Calculated properties

Within a mean-field microkinetic model on optB88-vdW//rev-vdW-DF2 (worse than guessing on published processes), thermal ALD of Ni2Si on Ni-terminated δ-Ni2Si(100) (axes b < a < c) from Ni(EtCp)2, then SiH4 (doses: 10 Pa for 2 s then 100 Pa for 10 s, with 5 s purges) (remark: this model missed its lab check; growth from the precursor alone may be false; the model has no sink for the precursor's carbon, so any that stays limits growth; saturation is unsure, as dense layers rebuild the surface; unlimited, CVD-like growth from an endless supply of gas, off the film's composition, with solid C favoured; not yet steady) is found to have a net Ni deposition per ALD cycle at 300 °C of 1.2 atoms/nm² and a net Si deposition per ALD cycle at 300 °C of 2.5 atoms/nm².

The 13 non-hydroxyl O atoms (those within 4 Å of the defect) at interstitial H (charge -1; as a hydroxyl; nearest metals Ga at 2.3 Å, Ga at 2.5 Å, Ga at 2.5 Å, Ga at 2.6 Å and In at 3.0 Å) in amorphous In-Ga oxide (In:Ga = 1:2) was studied in r2SCAN meta-GGA (remark: not checked against measurements; a learned potential made the glass; metals trap two of the electrons, and in HSE06 such forms are almost never as stable as charge +1; includes a lasting rearrangement of the glass; without the cell's charged background, about 0.2 eV higher per unit of positive charge), where its mean initial-state ΔE$_{B}$(O 1s) relative to the same atoms with no defect equals -0.04 eV.

a freestanding (001)-oriented antipolar Pbca ZrO$_{2}$ thin film with a thickness of 6 cation layers (indices based on a 10.1 × 5.3 × 5.1 Å unit cell, F substituted for 2 O per 53 Å² on each face, 2 F per O removed) was studied in r2SCAN+rVV10 (remark: not checked against measurements), where its average Bader charge on the cations of cation plane 1, counting inwards from the surface (mean of the two sides) equals 2.69 e, its average Bader charge on the cations of cation plane 2, counting inwards from the surface (mean of the two sides) equals 2.68 e and its average Bader charge on the cations of cation plane 3, counting inwards from the surface (mean of the two sides) equals 2.68 e.

Within TASK on r2SCAN+rVV10 geometries, 2H-MoS2 (P63/mmc) with Nb on 3.12% of the Mo sites (5.8×10²⁰ cm⁻³) (bulk layered crystal, periodic array of neutral dopants, at the undoped r2SCAN+rVV10 lattice, no spin-orbit coupling) (remark: not checked against measurements) is found to have a height of the valence-band maximum (VBM) above the Fermi energy of 0.307 eV and a depth of the Fermi level below the CBM of 1.490 eV.

Within HSE06 hybrid DFT, W$_{Al}$ in wurtzite aluminum nitride (spin state with total moment 2 μB for defect charge +1 and 3 μB for defect charge 0) (remark: the spin is unsure; such barriers missed their lab check, and real ones can be far lower) is found to have a Marcus hole-capture barrier, q = 0 of 2.45 eV.

The reaction Ge-Se + H2O → Ge-OH + H-Se of one molecule with one Ge-Se bond in glassy GeSe (transition state of the reaction at one 2.52 Å bond chosen for a low-energy saddle point, where the Ge under attack has 3 Se neighbours and the leaving Se has 2 Ge, its other bond lying at 89° to this one) was studied in r2SCAN+rVV10 (remark: a learned potential made the glass; the attacked bond doesn't fully break; a higher saddle may lie on the way), where its imaginary vibrational frequency with the remaining glass atoms frozen equals 187 cm-1, its interatomic distance from the attacked Ge center to the leaving-group Se equals 3.26 angstrom, its distance between the attacked Ge and the O of the molecule equals 1.91 angstrom, its d(O_molecule–H_transferred) equals 1.55 angstrom and its Se(leaving)–H(transferred) distance equals 1.54 angstrom.

Mo on Ti's site in rutile TiO2 (space group P42/mnm) (net spin 2 μB at charge 0 and 3 μB at charge -1, in a metastable form at charge 0) was studied in r2SCAN meta-GGA (remark: the carrier changes its orbital on the way; depends on the cell's size; such barriers missed their lab check, and real ones can be far lower), where its classical barrier for electron capture at charge state 0 (configuration-coordinate diagram) equals 0.04 eV and its activation barrier for capture of an electron at charge 0, Marcus model equals 0.04 eV.

NO on Ge(100)-(2×1) where every dimer carries one OH on one atom and one H on the other, the OH always on the same side of the row (non-dissociative adsorption, θ = 0.78 nm⁻²) was studied in r2SCAN+rVV10 (remark: at best metastable, as a reacted form is lower in r2SCAN+rVV10), where its net atoms-in-molecules (Bader) charge on the adsorbate equals -0.04 e, its ΔE$_{vac}$ on adsorption equals -0.01 eV and its size of the Hirshfeld-partitioned spin moment on the adsorbed species equals 0.93 Bohr magnetons.

Within r2SCAN+rVV10, the band of the bend of OH bonded to Ga and In (the 4th highest in wavenumber of 5 such; one mode per cell) at the reacting site after the step O-SiH2(NEt2)* + H2O → O-SiH2(OH)* + HNEt2 (earlier: SiH2(NEt2)2 binds at O-H and loses NEt2 as HNEt2) on amorphous InGaZnO4 with 6.9 OH per nm² (1.2 nm² cell) (remark: not checked against measurements; one small patch, and a learned potential made the glass; the product may have lower forms) is found to have an absolute IR intensity A per cell (E-field perpendicular to the surface) of 8.1 km/mol.

a free-standing (100) film of 8 cation layers cut from tetragonal (P42/nmc) Hf0.5Zr0.5O2 (indexed on a 3.6 × 3.6 × 5.2 Å cell, Hf and Zr in alternate planes, with 3 NH3 taken up on each face per 37 Å² cell) was studied in r2SCAN+rVV10 (remark: not checked against measurements), where its mean metal–ligand bond distance ⟨d⟩ in metal layer 1 numbered from the surface and averaged over the two faces equals 2.141 angstrom, its mean metal–ligand bond distance ⟨d⟩ in metal layer 2 numbered from the surface and averaged over the two faces equals 2.163 angstrom, its mean metal–ligand bond distance ⟨d⟩ in metal layer 3 numbered from the surface and averaged over the two faces equals 2.151 angstrom and its mean metal–ligand bond distance ⟨d⟩ in metal layer 4 numbered from the surface and averaged over the two faces equals 2.151 angstrom.

Within PBEsol on HSE06 geometries, an N vacancy with added F (charge 0; 0.4 Å into the GaN from the interface at the Ga face (0001) of GaN; nearest its centre are F at 0.0 Å, Ga at 1.9 Å and Ga at 2.0 Å) in a stack of Al$_{2}$O$_{3}$/GaN(0001) (remark: atoms' shifts narrowly missed their lab check; one small model of the interface; the glass has partly ordered) is found to have a defect-induced N 1s core-level binding-energy shift without final-state effects, for an individual atom 3.4 Å from the defect centre of 0.32 eV, a defect-induced Al 2p core-level binding-energy shift without final-state effects, for an individual atom 3.5 Å from the defect centre of 0.00 eV, a defect-induced N 1s core-level binding-energy shift without final-state effects, for an individual atom 3.5 Å from the defect centre of 0.26 eV and a defect-induced O 1s core-level binding-energy shift without final-state effects, for an individual atom 3.6 Å from the defect centre of 0.10 eV.

An O atom (bonded to 1 Ga and 3 Zn; 2.72 Å from the defect) at interstitial H (charge -1; as H on metal; nearest metals Zn at 1.7 Å, Zn at 2.0 Å, Zn at 2.4 Å, Zn at 2.5 Å and Zn at 2.9 Å) in amorphous ternary oxide containing gallium and zinc in a mole ratio of 1 to 5 was studied in r2SCAN meta-GGA (remark: not checked against measurements; a learned potential made the glass; usually not the lowest form at this charge; without the cell's charged background, about 0.2 eV higher per unit of positive charge; with the core hole its sign may differ), where its initial-state ΔBE(O 1s) vs. the O mean in the defect-free film equals 0.43 eV and its initial-state O 1s core-level shift (CLS) from the same atom's binding energy in the pristine structure equals -0.18 eV.

selenium-substituted ZnO in the wurtzite structure at an anion-site concentration of 2.08% (relaxed lattice, Zn$_{48}$O$_{47}$Se simulation cell) was studied in HSE06 on r2SCAN+rVV10 geometries (remark: this method missed its lab check), where its computed E$_{gap}$ (counting any defect levels) equals 2.21 eV.

Within HSE06 hybrid DFT, an interface-adjacent O vacancy for o-HfO$_{2}$(100) on a-SiO$_{2}$ (layer: amorphous SiO$_{2}$, distance from interface 1: 5.7 Å, bonded atoms: 2 Si) (remark: one site in one model) is found to have a net spin moment of the cell at charge -1 of 1 Bohr magnetons, a shortest Si···Si separation across the vacancy, charge state -1 of 4.60 angstrom and a maximum on-site spin moment from Hirshfeld partitioning, on Si, charge state -1 of 0.67 Bohr magnetons.

Within r2SCAN+rVV10, the reaction N2H4 → NHNH2* + H* (dissociative adsorption) on clean (110) surface of InP (A = 1.47 nm² per surface cell) is found to have a Bader charge of reacting In (TS) of 1.06 e, a Bader charge of reacting P (TS) of -0.74 e, a Bader charge of reacting N (TS) of -0.78 e and a Bader charge of reacting H (TS) of 0.07 e.

CH$_{3}$CH$_{2}$CH$_{2}$ on the Al-terminated (10$\bar{1}$1) surface of Ni$_{2}$Al$_{3}$ was studied in rev-vdW-DF2, where its shortest adsorbate-to-substrate C–Al bond distance equals 2.02 angstrom and its longest C–C bond in the adsorbed species equals 1.53 angstrom.